Calculated properties

At the GGA-PBEsol level, Ta2BSe2 in P-3m1 shows a bulk resistivity at room temperature of 55.8 micro-ohm cm. At the the Bethe-Salpeter equation (on r2SCAN's bands) level, Rb2InBrCl2 in I4/mmm shows a total oscillator strength per unit volume of the lowest-energy bright exciton of 1.50 per nm³, an E(S1) − E(T1) of 216.7 meV, an oscillator strength of the first bright exciton along its strongest polarization direction of 2.3 per nm³, a lowest singlet exciton binding energy from the Bethe–Salpeter equation of 0.479 eV, an energy of the first bright exciton relative to the lowest singlet exciton of 0.000 meV and an energy of the first non-dark singlet exciton relative to the lowest singlet of 0.000 meV. At the GGA-PBEsol level, CaZnN in P4/nmm shows a density of 4.34 g cm⁻³ and a D(EF) of 0.43 per eV per atom. According to r2SCAN+D4, trigonal Lu2SiBr2 in P-3m1, no. 164 has a magnetic moment per atom of 0.00 μB/atom.